When Tl2SrPbI6 (space group C2/m) ((001) in-plane biaxial strain of -1.5%) is calculated with PET-MAD-S 1.6 (machine-learned potential), the strain energy is 1.781 meV per atom and the mean biaxial stress (tension positive) is -0.445 GPa.

When Li2TaNbO6 (space group C2) ((001) in-plane biaxial strain of -0.75%) is calculated with SevenNet-0 (machine-learned potential), the strain energy is 0.925 meV per atom and the mean biaxial stress (tension positive) is -1.594 GPa.

When SnS2 (space group I-42d) ((001) in-plane biaxial strain of -1.2%) is calculated with WC, the strain energy is 0.126 meV per atom and the mean biaxial stress (tension positive) is -0.058 GPa.

When BaZrAl8 (space group C2/m) (+3.6% uniaxial strain parallel to [010]) is calculated with PBEsol (remark: doubtful), the strain energy is 4.606 meV per atom.

We ran PBE+D3 on wurtzite CdS (uniaxial [0001] strain of +2.4%, laterally clamped) and found that its strain energy is 3.499 meV per atom and its uniaxial stress (tension positive) is 2.174 GPa.

We ran PBE+D3 on Cd2ZnSTe2 (space group Imm2) (+1% biaxial strain in the (001) plane) and found that its strain energy is 0.507 meV per atom and its mean biaxial stress (tension positive) is 0.460 GPa.

We ran MEAM (force field) on MnFe2Ni9 (space group P4/mmm) ((001) in-plane biaxial strain of +0.5%) and found that its strain energy is 0.451 meV per atom and its mean biaxial stress (tension positive) is 1.277 GPa.

When BaPI (space group Cc) ((010) plane strained biaxially by +2.4%, remaining dimensions unchanged) is calculated with PET-OMat-S (machine-learned potential), the strain energy is 8.011 meV per atom and the mean biaxial stress (tension positive) is 1.320 GPa.

When MoN (space group P6_3/mmc) ((0001) in-plane biaxial strain of -1%) is calculated with rSCAN (remark: doubtful: it includes the strain energy of another functional's geometry), the strain energy is 10.43 meV per atom.

We ran MACE-MPA-0 (machine-learned potential) on SrCaRu2O6 (space group I-42m) ((001) in-plane biaxial strain of -2.4%) and found that its strain energy is 7.751 meV per atom and its mean biaxial stress (tension positive) is -4.463 GPa.

We ran PBE on LaInO3 (space group R-3c) (uniaxial [0001] strain of +2%, laterally clamped) and found that its strain energy is 3.148 meV per atom and its uniaxial stress (tension positive) is 3.316 GPa.

We ran rVV10 on WMo3O12 (space group Pm) ((001) in-plane biaxial strain of -2.4%) (remark: doubtful) and found that its strain energy is 12.31 meV per atom.

We ran PET-OMat-S+D3(BJ) (machine-learned potential) on Sb2Se3 (space group Pnma) ((100) plane strained biaxially by +2.25%, remaining dimensions unchanged) and found that its strain energy is 7.250 meV per atom and its mean biaxial stress (tension positive) is 1.811 GPa.

We ran rigid-ion Morse (force field) on ZnSnO3 (space group C2/m) (+2% uniaxial strain parallel to [010]) and found that its strain energy is 3.462 meV per atom and its uniaxial stress (tension positive) is 4.521 GPa.

We ran PBEsol on a 2D slab of SnSe (in-plane strain: +4.5%, biaxial) and found that its strain energy is 29.84 meV per atom and its mean in-plane 2D stress (positive = tensile) is 2.111 N/m.

We ran MACE-MPA-0 (machine-learned potential) on Mg4SnSiO8 (space group F-43m) ((001) in-plane biaxial strain of +3%) and found that its strain energy is 13.21 meV per atom and its mean biaxial stress (tension positive) is 6.214 GPa.

We ran PBE on Y3TlZnP4 (space group P-43m) ((001) in-plane biaxial strain of +1.6%) and found that its strain energy is 2.877 meV per atom and its mean biaxial stress (tension positive) is 0.945 GPa.

When MoB (space group I4_1/amd) ((100) in-plane biaxial strain of +3%) is calculated with PET-OMAD-S (machine-learned potential), the strain energy is 27.91 meV per atom and the mean biaxial stress (tension positive) is 13.99 GPa.

We ran BLYP on Hf3ZrO8 (space group Amm2) (+3% uniaxial strain parallel to [001]) and found that its strain energy is 6.340 meV per atom and its uniaxial stress (tension positive) is 5.367 GPa.

When BaPbZr2O6 (space group P4/mmm) ((001) plane strained biaxially by +1%, remaining dimensions unchanged) is calculated with PBE, the strain energy is 3.213 meV per atom and the mean biaxial stress (tension positive) is 3.517 GPa.

When Pb3Se2Te (space group P-3m1) ((0001) in-plane biaxial strain of -0.75%) is calculated with r2SCAN, the strain energy is 0.829 meV per atom and the mean biaxial stress (tension positive) is -0.548 GPa.

When SnBi2Te4 (space group I-4m2) (+0.5% uniaxial strain parallel to [001]) is calculated with rev-vdW-DF2, the strain energy is 0.255 meV per atom and the uniaxial stress (tension positive) is 0.418 GPa.

When NaY2Zn8In (space group Pmm2) (uniaxial [001] strain of +1.6%, laterally clamped) is calculated with CHGNet 0.3.0 (machine-learned potential), the strain energy is 1.034 meV per atom and the uniaxial stress (tension positive) is 1.032 GPa.

When MnCoB2 (space group Pmn21) (+0.8% uniaxial strain along [100]) is calculated with MACE-MPA-0 (machine-learned potential), the strain energy is 0.386 meV per atom and the uniaxial stress (tension positive) is 2.002 GPa.